Simulation summary

## Σ57(558)[1-10] STGB in bcc W
RPBE results
remark: the same calculation in r2SCAN missed its lab check
interfacial energy of the grain boundary: 2.037 J m⁻²

## Σ27 (552)[1-10] symmetric tilt grain boundary in fcc Ir
DFT (r2SCAN) results
remark: this method missed its lab check
specific grain boundary energy: 1.492 J m⁻²
excess volume per unit interface area: 0.33 Å

## Σ9 (110) twist grain boundary in bcc Ta
RPBE results
remark: the same calculation in r2SCAN missed its lab check
interfacial energy of the grain boundary: 0.531 J m⁻²

## Σ27 (552)[1-10] symmetric tilt grain boundary in bcc Fe
DFT (r2SCAN) results
remark: this method missed its lab check; r2SCAN probably overstates its magnetism
interfacial energy of the grain boundary: 1.384 J m⁻²
interfacial excess volume per unit area: 0.22 Å

## Σ17 (334) symmetric tilt GB about [1-10] in CsCl-type RhAl
DFT (PBEsol) results
remark: not checked against measurements; a lower structure may exist
interfacial energy of the grain boundary: 1.706 J m⁻²

## Σ77 (645)[11-2] symmetric tilt grain boundary in bcc Mo
DFT (r2SCAN) results
remark: this method missed its lab check
specific grain boundary energy: 2.081 J m⁻²
excess volume per unit interface area: 0.23 Å

## Σ3 (112)[1-10] symmetric tilt grain boundary in fluorite CoSi2
DFT (r2SCAN) results
remark: not checked against measurements
specific grain boundary energy: 0.712 J m⁻²
excess volume per unit interface area: 0.14 Å

## Σ5 (001) twist grain boundary in diamond-cubic Si
DFT (PBEsol) results
remark: not checked against measurements
interfacial energy of the grain boundary: 0.676 J m⁻²

## asymmetric 27.8° grain boundary (2 -8 7)/(-10 4 1) (Σ13) in CsCl-type RuAl
DFT (r2SCAN) results
remark: not checked against measurements; a lower structure may exist
specific grain boundary energy: 1.78 J m⁻²

## the Σ75 (7-51)[11-2] symmetric tilt grain boundary in fcc Cu
DFT (r2SCAN) results
remark: this method missed its lab check
specific grain boundary energy: 0.715 J m⁻²
excess volume per unit interface area: 0.24 Å

## 88° asymmetrical (9 2 -1)//(-4 3 -19) boundary in C11b-structured MoSi2
DFT (r2SCAN) results
remark: not checked against measurements
specific grain boundary energy: 2.22 J m⁻²